Calculated properties

When monoclinic Y2H2SeS3 in Pm, #6 (+1.5% uniaxial strain along [010]) is calculated with HSE06+D3(BJ), the calculated E_g (direct) is 3.171 eV, the strain-induced change in total energy is 1.141 meV atom⁻¹ and the applied uniaxial stress (σ > 0 for tension) is 1.155 GPa. When HgCdSe2 in Cm is calculated with HSE, the calculated E_g (direct) is 0.611 eV. When AcScSeO6 in P312 (on the lattice of AcScTeO6) is calculated with optB88-vdW, the calculated E_g (direct) is 1.707 eV. We ran HSE on monoclinic Cd4SeTe3 in Pm, #6 (-0.5% biaxial strain in the (001) plane) and found that its calculated E_g (direct) is 1.301 eV, its strain-induced change in total energy is 0.337 meV atom⁻¹ and its half-trace of the in-plane stress tensor (compression negative) is -0.321 GPa. We ran TASK on rhombohedral KB2AsO6 in R-3, #148 and found that its calculated E_g (direct) is 5.534 eV. When orthorhombic Ga2AlN2P in Imm2, #44 (+0.8% biaxial strain in the (001) plane) is calculated with r2SCAN0, the calculated E_g (direct) is 2.158 eV. We ran LDA+U on monoclinic indium vanadate in C2/m, #12 and found that its calculated E_g (direct) is 3.193 eV. We ran PBE0 on cubic TiRuAl2 in F-43m, #216 (-1.2% biaxial strain in the (001) plane) and found that its calculated E_g (direct) is 1.548 eV.